crystal; space group; method; result; measured
Eu2N2Yb; P-3m1, trigonal; r2SCAN+rVV10; "sizes of spin moments (with spin-orbit coupling, Eu) 6.50 μB; sizes of spin moments (with spin-orbit coupling, Yb) 0.47 μB; net spin moment (with spin-orbit coupling) 13.90 μB per formula unit"; -
CaCl12Cs4Mn3; Im-3m, cubic; r2SCAN+U+rVV10; net magnetic moment 0.0 μB/atom; -
AlGaNi2; P4/mmm, tetragonal; r2SCAN; "mean Bader basin volume (Ni) 14.8 Å³; mean Bader basin volume (Ga) 12.0 Å³; mean Bader basin volume (Al) 5.8 Å³"; -
BaLa2S4; Pnma; r2SCAN+rVV10; "energy above hull 0.0 meV/atom; cohesive energy 5.81 eV/atom; density 4.65 g/cm³"; BaLa2S4 (Th3P4 type, I-43d): density = 5.09 g/cm³ (X-ray density)